{"formula": "Fe2TiSi", "sg": "P4/mmm", "xc": "r2SCAN", "density [g/cm³]": 6.90, "energy above competing phases [meV/atom]": 114, "cohesive energy [eV/atom]": 5.08, "states at Fermi level [per eV per atom]": 0.06}